Computed values

| formula | case | method | remark | result |
|---|---|---|---|---|
| 7.9 C atoms per nm² between two CsCl-type IrAl(110) crystals | bottom-to-top order, close-packed directions parallel | LAK + Landauer transport | the same calculation in r2SCAN missed its lab check on sharp joins of pure metals; an idealized interface; a lower structure may exist | specific resistance 7.50 fΩ m²; mean electron reflection probability 67.9 %; Landauer conductance per area 0.09055 ×10¹⁵ S/m² |
| P-4m2 Si₃Ge doped with 1.5×10²¹ cm⁻³ Ga (12.5% of the Ge sites) | ordered alloy, neutral dopants in a periodic supercell, undoped r2SCAN lattice parameters, without SOC | LAK on r²SCAN geometries | the same calculation in HSE06 missed its lab check | computed change in the band gap (undoped host with as many holes in jellium) 0.030 eV; optical effective mass (undoped host with as many holes in jellium) 0.391 m_e; unscreened plasma energy (undoped host with as many holes in jellium) 2.31 eV |